Computed values

[GGA-PBEsol] TiTa2Ru3 (space group P4/mmm, No. 123): volume per atom = 15.0 A^3/atom